DFT results

With DFT-HSE06, we obtain for rhombohedral Ga₃O₃N (R-3m, rhombohedral) (window: 50 130) a total IR intensity per unit volume between 50 and 130 cm⁻¹ (HSE06) of 0.00 km/mol per Å³ and a highest Γ-point phonon frequency without LO–TO splitting (HSE06) of 796 cm⁻¹.